Computed values

orthorhombic Sr7In3O2 (Cmmm, No. 65) was studied in r2SCAN, where its energy liberated by reaction with solid Al equals 0.37 eV per Al atom and its first-stage gravimetric Al uptake capacity equals 6.8 %.
tetragonal Zr2TaNb2Al15 (I4/mmm, No. 139) was studied in r2SCAN, where its energy liberated by reaction with solid Al equals 0.00 eV per Al atom and its first-stage gravimetric Al uptake capacity equals 0.0 %.
Within r2SCAN, hexagonal Ti2SnO (P6_3/mmc, No. 194) (remark: the crystal is unstable) is found to have an energy liberated by reaction with solid Al of 4.49 eV per Al atom.
tetragonal ZrNbAl6 (P4/mmm, No. 123) was studied in r2SCAN, where its energy liberated by reaction with solid Al equals 0.00 eV per Al atom and its first-stage gravimetric Al uptake capacity equals 0.0 %.
hexagonal Ta4CN3 (P-6m2, No. 187) was studied in r2SCAN (remark: the crystal is unstable), where its energy liberated by reaction with solid Al equals 3.43 eV per Al atom.
Within r2SCAN, hexagonal NbS (P-6m2, No. 187) (remark: the crystal is unstable) is found to have an energy liberated by reaction with solid Al of 2.19 eV per Al atom.